Simulation summary

| compound | symmetry | theory | electron effective mass mn* (density of states) [m_0] | effective density of states at the conduction band edge at 300 K [cm⁻³] | energy of the next same-spin conduction band above the lowest conduction band [eV] | energy distance to the bottom of the conduction band of opposite spin [eV] | effective mass (holes) [m_0] | DOS effective mass m*_DOS (holes) [m_0] |
|---|---|---|---|---|---|---|---|---|
| tetragonal InCrSbO6 | No. 102 | r2SCAN+U | 6.3 | 4e+20 | 0.00 | 1.88 | 3.2 | 2.8 |